{"compound": "Mo2RbCs3O8", "space_group": "P-3m1, No. 164", "method": "r2SCAN", "mean Bader effective charge QB of Cs [e]": 0.89, "mean Bader effective charge QB of Rb [e]": 0.88, "mean Bader effective charge QB of Mo [e]": 2.65, "mean Bader effective charge QB of O [e]": -1.11}
{"compound": "C14H10N2", "space_group": "P2_1/c, No. 14", "method": "r²SCAN+rVV10", "mean Bader effective charge QB of C [e]": 0.09, "mean Bader effective charge QB of H [e]": 0.14, "mean Bader effective charge QB of N [e]": -1.33}
{"compound": "InPd2Ca8", "space_group": "C2/m, No. 12", "method": "r2SCAN", "mean Bader effective charge QB of Ca [e]": 1.16, "mean Bader effective charge QB of Pd [e]": -3.17, "mean Bader effective charge QB of In [e]": -2.93}
{"compound": "IrMg3Ca", "space_group": "P2_1/m, No. 11", "method": "r2SCAN", "mean Bader effective charge QB of Ca [e]": 1.33, "mean Bader effective charge QB of Mg [e]": 0.79, "mean Bader effective charge QB of Ir [e]": -3.69}
{"compound": "ordered YMg0.5Zn3.5", "space_group": "P-4m2, No. 115", "method": "r2SCAN", "mean Bader effective charge QB of Y [e]": 1.68, "mean Bader effective charge QB of Mg [e]": 1.47, "mean Bader effective charge QB of Zn [e]": -0.69}
{"compound": "CaAl2S4 (calcium thioaluminate)", "space_group": "Pnma, No. 62", "method": "r2SCAN", "mean Bader effective charge QB of Ca [e]": 1.55, "mean Bader effective charge QB of Al [e]": 2.36, "mean Bader effective charge QB of S [e]": -1.56}
{"compound": "Al8NbY3", "space_group": "R3m, No. 160", "method": "r2SCAN", "mean Bader effective charge QB of Y [e]": 1.38, "mean Bader effective charge QB of Nb [e]": 0.20, "mean Bader effective charge QB of Al [e]": -0.54}
{"compound": "AgCs6I5", "space_group": "C2/m, No. 12", "method": "r²SCAN+rVV10", "mean Bader effective charge QB of Cs [e]": 0.80, "mean Bader effective charge QB of Ag [e]": -0.72, "mean Bader effective charge QB of I [e]": -0.82}